At the RPBE ΔSCF on r²SCAN+rVV10 geometries level, a Br atom (bonded to Al, and to 2 Cu of the surface) of intact adsorbed AlBr3 on bare Cu(111) (coverage 1.14 per nm²) (remark: not checked against measurements) shows a chemical shift of the bromine 3d5/2 binding energy relative to bromine bonded to aluminum in AlBr3 vapour, corrected by adding the work function of the adsorbate-free surface of -2.69 eV.

According to RPBE ΔSCF on r²SCAN+rVV10 geometries, a Br atom (bonded to 3 Ru of the surface; one of 3 alike) of reacted SiBr4 (split into BrSi (on Ru) and 3 × Br (on Ru)) on bare Ru(0001) (coverage 0.99 per nm²) (remark: not checked against measurements; other products may be lower) has a chemical shift of the bromine 3d5/2 binding energy relative to bromine bonded to silicon in SiBr4 vapour, corrected by adding the work function of the adsorbate-free surface of -2.21 eV.

According to PBEsol ΔSCF on r²SCAN+rVV10 geometries, a Br atom (in Br3Hf; bonded to Hf; one of 3 alike) of the adsorbed product of the step Si-H* + HfBr4 → Si-HfBr3* + HBr on H-terminated Si(100)-(2×1) (one H per dimer atom) (0.85 nm⁻² coverage) (remark: not checked against measurements; the product may have lower forms) has a Br 3d5/2 core-level shift with respect to Hf-bound Br in gaseous HfBr4 of -1.55 eV.

At the RPBE ΔSCF on r²SCAN+rVV10 geometries level, a Br atom (bonded to Si, and to Ni of the surface) of intact adsorbed SiBr4 on clean NiSi(010) surface (indexed in Pnma with b as the shortest axis) (0.89 nm⁻² coverage) (remark: not checked against measurements; the thin slab distorts; the surface is metastable, as it has a lower form; at best metastable, as a reacted form is lower) shows a chemical shift of the bromine 3d5/2 binding energy relative to bromine bonded to silicon in SiBr4 vapour, corrected by adding the work function of the adsorbate-free surface of -1.45 eV.

According to HSE06 ΔSCF on r²SCAN+rVV10 geometries, a Br atom (in Br3Hf; bonded to Hf, and to Si of the surface) of reacted HfBr4 (split into Br3Hf (on O and Si) and Br (on Si)) on dehydrated amorphous SiO2 with strained, exposed Si sites and 1.4 free OH/nm² (0.69 nm⁻² coverage) (remark: not checked against measurements; one small patch, and a learned potential made the glass; the surface is metastable, as it has a lower form; other products may be lower) has a Br 3d5/2 core-level shift with respect to Hf-bound Br in gaseous HfBr4 of -0.28 eV.

According to r²SCAN ΔSCF on r²SCAN+rVV10 geometries, a Br atom (bonded to B; accepting 2 H bonds from O; one of 3 alike) of intact adsorbed BBr3 on hydroxylated α-Al2O3(0001) surface with 15.3 bridging OH groups per nm² (0.73 nm⁻² coverage) (remark: not checked against measurements; a bond of the surface opens) has a Br 3d5/2 core-level shift with respect to B-bound Br in gaseous BBr3 of -3.18 eV, an initial-state Br 3d5/2 chemical shift referenced to B-bonded Br in the free BBr3 molecule of -2.13 eV and a final-state term of ΔBE(Br 3d5/2) vs. gas-phase BBr3 (reference Br bonded to B) of -1.05 eV.

At the PBEsol ΔSCF on r²SCAN+rVV10 geometries level, a Br atom (bonded to Br) of intact adsorbed Br2 on β-Si3N4(0001) with 6.0 NH2 and 6.0 NH per nm² (coverage 0.67 per nm²) (remark: not checked against measurements; less sure, as electrons probably drifted into a level that the hole pulls down) shows a Br 3d5/2 binding energy shift relative to Br bonded to Br in gas-phase Br2 of -4.74 eV.

At the PBEsol ΔSCF on r²SCAN+rVV10 geometries level, a Br atom (bonded to 2 Ru of the surface) of reacted TiBr4 (split into Br3Ti (on Al and Ru) and Br (on Ru)) on bare RuAl(110) surface (1.00 nm⁻² coverage) (remark: not checked against measurements; other products may be lower) shows a chemical shift of the bromine 3d5/2 binding energy relative to bromine bonded to titanium in TiBr4 vapour, corrected by adding the work function of the adsorbate-free surface of -2.22 eV.